At the HISS level, a complex of the H interstitial and a Zr-on-Hf substitution in monoclinic HfO<sub>2</sub> (overall spin moment 0 μB when the defect charge is +1, 1 μB when it is 0) (remark: one charge is never the lowest (negative U); such values missed their lab check) shows a vertical excitation energy from the defect level to the CBM, initial charge state 0 of 1.80 eV.